thermal ALD of IrSi on Si-terminated IrSi(011) (b < a < c) using Ir(acac)(CO)₂ followed by SiH₂I₂ (doses: 10 Pa for 2 s then 100 Pa for 10 s, with 5 s purges, acac: acetylacetonate) was studied in a mean-field microkinetic model on r²SCAN+rVV10//rev-vdW-DF2 (worse than guessing on published processes) (remark: this model missed its lab check; growth from the precursor alone may be false; the precursor already loosens a ligand as it lands; the model has no sink for the precursor's carbon, so any that stays limits growth; some by-products' volatility is assumed; saturation is unsure, as dense layers rebuild the surface; no growth of IrSi, with solid SiO2 favoured; that may be false, as this functional puts deposition too far uphill), where its net growth per cycle (GPC) of Ir at 200 °C equals 0.00 atoms/nm² and its net growth per cycle (GPC) of Si at 200 °C equals 0.00 atoms/nm².
IrCp(CO)₂-based thermal ALD of Ir on the Ir(211) substrate with HCOOH as the reactant gas (doses: 10 Pa for 2 s then 100 Pa for 10 s, with 5 s purges) was studied in a mean-field microkinetic model on rev-vdW-DF2 (worse than guessing on published processes) (remark: this model missed its lab check; every site acts as a step edge in the model; the precursor already loosens a ligand as it lands; the model has no sink for the precursor's carbon, so any that stays limits growth; no growth of Ir, with solid C favoured; that may be false, as this functional puts deposition too far uphill; not yet steady), where its net growth per cycle (GPC) of Ir at 100 °C equals 0.052 atoms/nm².